Calculated properties

Task: estimate the DFT-PBEsol result for phosgenite-type Pb₂CO₃Br₂ (at 2.5 GPa).
Answer: hole conductivity effective mass (directional harmonic mean) 0.753 m0

Q: What does PBE+D4 give for strontium calcium fluoride (Sr₂CaF₆) [#71] (at 5 GPa)?
A: The electron effective mass m* is 0.53 m0.

Task: estimate the PBE+U result for La₃Cr₅SiO₁₄ [#143].
Answer: formation energy from the elements -2.85 eV atom⁻¹

Q: What does SevenNet-0 (machine-learned potential) give for Ag4HfSe2S2 [P-421m]?
A: The VRH shear modulus G is 9.09 GPa, the Young's modulus (Voigt–Reuss–Hill average) is 25.25 GPa, the elastic stiffness constant C11 is 64.04 GPa, the elastic stiffness constant C12 is 32.80 GPa, the elastic stiffness constant C13 is 29.27 GPa and the elastic stiffness constant C33 is 42.47 GPa.

Q: What does DFT (LDA) give for InGa₃Sb₂As₂ [#38]?
A: The ρ is 5.665 g cm⁻³, the avg. NN distance rNN is 2.529 angstrom, the cell length a is 4.189 angstrom, the b is 8.426 angstrom, the unit-cell parameter c is 11.91 angstrom and the mean distance between the antimony site and the 4 closest atoms is 2.639 angstrom.

Task: estimate the DFT-PBEsol result for α-quartz SiO2 [P3221] (remark: doubtful).
Answer: hole conductivity effective mass (directional harmonic mean) 3.317 m0

Q: What does DFT (LDA) give for antimony arsenide [#160] (+3% shear strain between [11-20] and [0001])?
A: The density of states within about 0.2 eV of the Fermi energy is 0.076 states/eV per atom, the E_strain is 3.386 meV atom⁻¹ and the shear stress τ is 1.410 GPa.

Q: What does PET-OMat-S (machine-learned potential) give for Al₅InN₄As₂ [#8]?
A: The volume is 15.0 Å³ per atom.

Q: What does PET-MAD-S 1.6+D3(BJ) (machine-learned potential) give for CaCu2O2 [I41/amd] (at 10 GPa)?
A: The volume is 11.6 Å³ per atom.

Task: estimate the DFT (LDA) result for hafnium zirconium sulfide (Hf₂ZrS₆) [#148] (+2% biaxial strain in the (0001) plane).
Answer: computed electronic band gap 0.74 eV

Q: What does HSEsol give for LaBiAl2O6 [I-42m]?
A: The computed electronic band gap is 3.65 eV.

Task: estimate the PET-OMAD-S (machine-learned potential) result for CaF2-type cobalt disilicide (+1.5% biaxial strain in the (001) plane).
Answer: lowest zone-center optical phonon frequency (negative if imaginary) 306.0 cm^-1

Task: estimate the DFT-r2SCAN result for bilayer iridate Sr₃Ir₂O₇ [#68].
Answer: volume 13.2 Å³ per atom

Task: estimate the DFT-PBEsol result for Ba₂PCl [#166] (+1.6% uniaxial strain along [11-20], other dimensions held).
Answer: avg. NN distance rNN 3.191 angstrom, shortest bond length from Ba to its first coordination sphere 3.140 angstrom and first-shell Ba bond distance (max.) 3.377 angstrom

Task: estimate the MACE-MPA-0 (machine-learned potential) result for ScSi2NbO8 [I-4m2].
Answer: bulk modulus K 199 GPa

Q: What does MACE-MPA-0 (machine-learned potential) give for thallium indium phosphide (TlInP₂) [#123]?
A: The formation energy from the elements is 0.19 eV atom⁻¹.